First-principles data

- Au3Ge4La2Pd (No. 99): DFT (r2SCAN) (remark: metallic, and in good metals electrons carry most of the heat) bulk over shear modulus 3.02, longitudinal sound speed 3.87 km/s, transverse sound speed 1.85 km/s, mean sound speed 2.09 km/s, Debye temperature 226 K, minimum lattice thermal conductivity 0.56 W/(m K)